DFT results

## reconstructed clean monoclinic HfO2(001) in which each replaced O then gave way to 2 Br, at 2.8 per nm², recoil ejection of HfBr from the surface, 15.04 eV recoil of HfBr as a whole along the outward surface normal, 3 Hf-O and 1 Hf-Br bonds to the surface, Hf 2.47 Å below the highest atom, 1.06 nm² cell, 0 K, single trajectory, departing fragment = kicked atoms plus any ligands still attached, minus any atoms that broke away
r²SCAN molecular dynamics results
remark: may be off, as the trajectory didn't conserve energy well
height of the departing fragment above its starting position at 190.48 fs: 3.52 Å